optB88-vdW//r2SCAN+rVV10 predicts that RuO4 adsorbed on a full inhibitor layer of CF3COOH (bound by CF3COOH + NH2* → C2O2F3* + NH3; 3.4 per nm²) on amorphous Si3N4 with 4.3×10¹⁴ cm⁻² NH2 and 4.3×10¹⁴ cm⁻² NH (slab cell with a surface area of 1.16 nm²) (remark: not checked against measurements; one patch of a glass that a learned potential made; the slab has a lower form) has an E_ads of the molecule (negative = bound) of -0.63 eV.
r2SCAN meta-GGA predicts that Mo (Im-3m, No. 229) has a bulk modulus from uniform scaling of the cell at fixed fractional coordinates of 270 GPa.
DD-PBE0 on HSE06 geometries gives the Hf_In–O_i center in Ga1 In1 O4 Zn1 (P2/m, No. 10) (Ga and Zn ordered in rows, charge +2, spin 1/2, on the In site with 6 O at a mean 2.19 Å, about Cs symmetry, nucleus: O with 1 O at 1.32 Å, 1 Ga at 2.22 Å and 1 Hf at 2.30 Å, part of the defect and with the most spin) (remark: the sign means little, as η is near 1) a nuclear quadrupole coupling constant of ¹⁷O of 13.5 MHz.
r2SCAN meta-GGA predicts that an In atom (bonded to 6 O; 3.77 Å from the defect) at an O vacancy holding one H (charge +1; as H on metal; the missing O was bonded to 2 In, 1 Ga and 1 Zn; nearest metals Zn at 1.9 Å, In at 2.2 Å, Ga at 2.4 Å, In at 2.6 Å and Zn at 3.1 Å) in a-In–Ga–Zn–O with cation ratio In:Ga:Zn = 2:1:2 (remark: such values missed their lab check, which had only other elements; a learned potential made the glass; the sign means little, as η is near 1) has a ¹¹⁵In quadrupolar coupling constant C_Q of -295 MHz and a η_Q of 0.92.
scalar-relativistic CCSD(T) predicts that the Si–Sb pair (neutral atoms, isolated) (lowest state found, head-on (180° c.m. scattering), c.m. energies) (remark: not checked against measurements) has a r_min at 1 eV of 1.822 Å, a r_min at 3 eV of 1.739 Å, a r_min at 10 eV of 1.570 Å, a r_min at 30 eV of 1.334 Å, a r_min at 100 eV of 1.036 Å and a r_min at 300 eV of 0.796 Å.
B3LYP-D4/C-PCM gives the first transition state for In–Sb bond cleavage in InCl2(H2O)-SbH2 (InSb cluster model) by HCl in water (3 further explicit waters, etchant at 1 mol/L, its parts already together, a path on which the metal first binds the new group; at this point: In-Cl forms) an interatomic distance r(In-Sb) for the bond to the departing group of 2.784 Å, a magnitude of the unstable-mode frequency of 55 1/cm, a length of the partially formed In-Cl bond of 3.085 Å and an entering group–reaction centre–leaving group angle of 85 deg.
r2SCAN+rVV10 predicts that the reaction [C4H9S]* + HfCp(OMe)3 → OMe* + [C4H9S]Hf(C5H5)(OMe)2 (HfCp(OMe)3 = (cyclopentadienyl)trimethoxohafnium) at a full inhibitor layer of butanethiol (bound by BuSH → C4H9S* + ½ H2; 5.7 per nm²), less one molecule per cell, on bare (0001) face of ruthenium (slab cell with a surface area of 1.57 nm²) (remark: not checked against measurements; the separated products may be too high) has an overall reaction energy, separated reactants to separated products of 2.19 eV.
DD-PBE0 on HSE06 geometries gives Cr_Si in α-quartz SiO2 (P3221, No. 154) (charge -1, spin 3/2, about C2 symmetry, nucleus: Cr with 4 O at 1.83 to 1.85 Å, part of the defect and with the most spin) (remark: transition-metal guests' couplings missed their lab check; the orbital term is left out, and may be large) a Fermi contact hyperfine coupling of ⁵³Cr of 30.1 MHz and a chromium-53 anisotropic hyperfine coupling T (A∥ = a_iso + 2T) of 4.34 MHz.
PBE0-D3(BJ)/SMD//B3LYP-D4 gives the aqueous cleavage of the Si-N bond of Si(SiH3)(NH2)2-NHSiH3 (a cluster model of silicon-rich nitride) by water (helped by H3PO4) (3 further explicit waters, etchant at 1 mol/L, associative path) (remark: this method missed its lab check) a G(INT3, adduct) − G(separated reactants) at 25 °C of -24.6 kJ/mol, a relative Gibbs energy of intermediate 4 (adduct, 25 °C, separated reactants taken as zero) of -33.6 kJ/mol, a free-energy difference at 25 °C (fifth transition state, with Si–N cleavage, minus separated reactants) of -28.0 kJ/mol and a ΔG of the product complex vs. separated reactants (25 °C) of -82.4 kJ/mol.
ωB97M-V//ωB97X-D3(BJ) predicts that the gas-phase dissociative electron attachment e⁻ + AlMe2(SiMe3) → AlMe(SiMe3) + CH3⁻ (remark: not checked against measurements) has a thermochemical threshold at 0 K of 3.45 eV.
PBEsol on r2SCAN+rVV10 geometries predicts that Y_Al–O_N pair at the 180° (11-20) domain wall in wurtzite AlN (armchair polarity inversion boundary, defect pair with q = +1 at (0.333, 0.667, 0) and (-0.333, 0.333, 0) in nonpolar parent coordinates, areal pair density 1/(107 Å²), migrating boundary held planar) (remark: not checked against measurements; uncorrected for its images' field, which can attract the wall) has a ΔE_barrier for the DW to pass the defect, overall, easier direction of 2.013 eV and a largest overall uphill energy for the domain wall to get past the defect, harder of the two directions of 2.058 eV.
RPBE predicts that Mo substituting for Si at the coincidence interface of tetragonal MoSi2(110) with bcc Ta(110) (one antisite atom per 1.06 nm², matched at 3:7 surface cells, rotated by 24.7°, Ta strained by 1.4% and -3.1%) (remark: the same calculation in r2SCAN missed its lab check; an idealized interface, with no sites tried inside the Ta; the conductor would break within itself first) has a Rice-Wang change in the work of separation per antisite atom, antisite on the Ta fracture surface (negative if embrittling) of 0.69 eV.